Compound, Space group, System, Method, Volume [Å³/atom]
Cu2V3, I4/mmm, under 3 GPa, PBEsol, 12